harmonic transition-state theory on r²SCAN+rVV10//rev-vdW-DF2 run on the reaction Rh(EtCp)* + H* → Rh* + EtCpH* on Rh(211), EtCpH: 1-ethylcyclopentadiene (remark: the same calculation in rev-vdW-DF2 missed its lab check on barriers; an adsorbate's ring lies on the surface, and has nearly left its metal; the saddle is only one stage's, and another may be higher; DFT didn't follow the whole path; the saddle is mainly another motion than the bond's breaking; the slab's lower magnetic state isn't used) finished: log10 of the forward rate constant in s⁻¹ (200 °C, per site at unit coverages) = -1.5, log10 of the forward rate constant in s⁻¹ (300 °C, per site at unit coverages) = 0.8, log10 of the forward rate constant in s⁻¹ (400 °C, per site at unit coverages) = 2.5
harmonic transition-state theory on rev-vdW-DF2 run on reaction MoH2Cp2* → MoH2(cyclo[CCHCHCHCH])(Cp)* + H* on Mo(110) precovered with 11.4 H per nm², surface cell area 1.75 nm² (remark: this method missed its lab check on clean surfaces' barriers; an adsorbate's ring lies on the surface, and has nearly left its metal; an adsorbed state may be short-lived; the barrier may be far too high, as the path may not begin at the reactant's lowest pose; may be too fast, as any rise to the separated fragments isn't counted) finished: log10 of the forward rate constant in s⁻¹ (200 °C) = 2.4, log10 of the forward rate constant in s⁻¹ (300 °C) = 4.3, log10 of the forward rate constant in s⁻¹ (400 °C) = 5.7
harmonic transition-state theory on rev-vdW-DF2 run on reaction Ir(MeCp)(chd)* → Ir(cyclo[C(CH2)CHCHCHCH])(chd)* + H* on Ir(111) precovered with 5.6 CO per nm², 1.61 nm² cell, chd: 1,3-cyclohexadiene (remark: this method missed its lab check on clean surfaces' barriers; includes a transfer of charge that depends on the cell, and is probably overstated; may be too fast, as any rise to the separated fragments isn't counted) finished: log10 of the forward rate constant in s⁻¹ (200 °C) = 6.9, log10 of the forward rate constant in s⁻¹ (300 °C) = 7.8, log10 of the forward rate constant in s⁻¹ (400 °C) = 8.5
harmonic transition-state theory on r²SCAN+rVV10//rev-vdW-DF2 run on reaction Ru(CH2CHCHCH2)(PhEt)* → Ru(PhEt)* + CH2CHCHCH2* on Ru(10-15) precovered with 11.8 H per nm², 1.69 nm² cell, PhEt: ethylbenzene (remark: the same calculation in rev-vdW-DF2 missed its lab check on clean surfaces' barriers; an adsorbate's ring lies on the surface, and has nearly left its metal; may be too fast, as any rise to the separated fragments isn't counted) finished: log10 of the forward rate constant in s⁻¹ (200 °C) = 8.3, log10 of the forward rate constant in s⁻¹ (300 °C) = 9.2, log10 of the forward rate constant in s⁻¹ (400 °C) = 9.8